{"formula": "reconstructed bare monoclinic HfO2(001), then sulfur-substituted (S for O, 11.4 per 100 Å²)", "case": "recoil ejection of HfS from the surface, collective outward surface-normal recoil of 19.54 eV on HfS with its co-shared ligands, 2 Hf-O, 4 Hf-S and 2 S-Hf substrate bonds, Hf 1.36 Å below the highest atom, 1.06 nm² cell, 0 K, one trajectory", "xc": "r²SCAN molecular dynamics", "kinetic energy of HfS along the surface normal at t = 13.79 fs [eV]": 17.61, "kinetic energy of HfS along the surface normal at t = 25.1 fs [eV]": 15.38, "kinetic energy of HfS along the surface normal at t = 39.41 fs [eV]": 13.38, "kinetic energy of HfS along the surface normal at t = 54.77 fs [eV]": 11.84, "kinetic energy of HfS along the surface normal at t = 70.55 fs [eV]": 10.40, "kinetic energy of HfS along the surface normal at t = 86.11 fs [eV]": 8.97}